LAK on r2SCAN geometries run on amorphous InGaZnO4 with a low mass density of 5.53 g cm⁻³, O atom (bonded to 1 In, 1 Ga and 1 Zn; to 1 In, 1 Ga and 2 Zn without the defect; 2.89 Å from the defect) at interstitial H (charge +1; as a hydroxyl; nearest metals Ga at 2.5 Å, In at 2.7 Å, In at 2.7 Å, In at 2.8 Å and Zn at 3.1 Å) (remark: such values missed their lab check; a learned potential made the glass) finished: ¹⁷O C_Q = 3.60 MHz